formula, system, method, remark, Sb 3d BE shift referenced to the antimony-on-germanium defect with charge +1 [eV]
tetragonal GeO2, "defect pair of Ge-site Sb and Ge-site Al, charge 0, atom: Sb with 6 O at 1.93 to 1.97 Å, part of the defect", PBEsol ΔSCF on r²SCAN geometries, "such values missed their lab check, which had only other elements", -0.41